Within optB88-vdW//rev-vdW-DF2, *SiCl₂ → *SiCl + *Cl on the Si/Ti-terminated Ti₅Si₃(0001) facet (remark: the same calculation in rev-vdW-DF2 missed its lab check; the program warned about an electronic state; the barrier may be too low, as DFT didn't follow the whole path; the saddle is mainly another motion than the bond's breaking) is found to have an intrinsic activation energy of the surface step, from the adsorbed reactant of 0.59 eV and an ETS relative to the gas-phase reactant of -2.94 eV.
Within RPBE//rev-vdW-DF2, decomposition of adsorbed CCCCC to adsorbed CCCC and adsorbed atomic carbon on Al-terminated RuAl(100) (remark: a much lower path may exist) is found to have an intrinsic activation energy of the surface step, from the adsorbed reactant of 2.08 eV.
the reaction Ti(N(CH3)2)3(NH2)(Cp)* + H* → Ti(N(CH3)2)2(NH2)(Cp)* + HN(CH3)2* on N/Ti-terminated TiN(100) was studied in harmonic transition-state theory on rev-vdW-DF2 (remark: this method missed its lab check on barriers; the saddle is only one stage's, and another may be higher; DFT didn't follow the whole path), where its base-10 logarithm of the per-site forward rate constant in s⁻¹ at 200 °C and unit coverages equals 3.9, its base-10 logarithm of the per-site forward rate constant in s⁻¹ at 300 °C and unit coverages equals 5.5, its base-10 logarithm of the per-site forward rate constant in s⁻¹ at 400 °C and unit coverages equals 6.6 and its log10 kb (s⁻¹ per site, unit coverages) at 300 °C equals -10.8.
Interstitial H (Hᵢ) diffusion in monoclinic InGaZnO₄ (space group P2/m) (with its cations ordered, path: the lowest for long-range travel along one line, charge +1) was studied in HSE (remark: a rival form or path lies close; not checked against measurements), where its minimum eigenvalue of ΔPij = Pij(saddle) − ⟨Pij(ground state)⟩, averaged over orientations, P being the elastic dipole tensor (positive for expansion) equals -5.8 eV, its ΔP2 (ΔP1 ≤ ΔP2 ≤ ΔP3), principal values of the saddle-point elastic dipole minus the orientation-averaged ground-state dipole, positive = expansive equals -1.5 eV and its largest principal value of the saddle-point elastic dipole tensor relative to the orientationally averaged ground-state dipole tensor (positive for lattice expansion) equals 5.0 eV.
Within LAK, an O vacancy in an m-HfO₂(001) stack contacted on both sides by TaC(001) electrodes (3-fold Hf-coordinated site in m-HfO₂, 4.7 Å from the electrode's outermost plane at interface 2, 7.5×10¹³ cm⁻²) (remark: one site in one model; the charge is unsure) is found to have a charge state adopted at the electrode's Fermi energy of 1 e.
Within GGA-PBEsol, substitutional Pd on the Rh site at the 1/2⟨110⟩ edge dislocation in cubic Rh (space group Fm-3m) (b = 1/2⟨110⟩, line direction ⟨112⟩, slip plane (111), defect spacing of 9.3 Å along the line) is found to have a nearest-neighbor distance of Pd in the bulk of 2.69 Å and a Lowdin charge of Pd, bulk of 0.25 e.
the gas-phase reaction SnCl2(OH)2 → SnCl(OH)2 + Cl was studied in a collision-limit estimate on CCSD(T)//PBE0-D3(BJ) (remark: not checked against measurements), where its upper bound on log10(k∞/s⁻¹) at 200 °C equals -22.6, its upper bound on log10(k∞/s⁻¹) at 300 °C equals -15.7 and its upper bound on log10(k∞/s⁻¹) at 400 °C equals -10.9.
Within r²SCAN+rVV10, one triplet O2 molecule in amorphous phase of SiO₂ (at rest in the lowest-energy site of one cell, centered 3.18 Å from the nearest atom of the pristine glass, shortest O–O contact 3.11 Å) (remark: a learned potential made the glass; the search can miss sites where the gas takes an electron or reacts) is found to have a total Bader charge of the molecule of -0.01 e, a spin moment on the molecule normalized to the free-molecule value of 0.99, a bond length r of the molecule of 1.224 Å, a maximum atomic displacement of the glass of 0.02 Å and a strain energy of the glass network of 0.00 eV.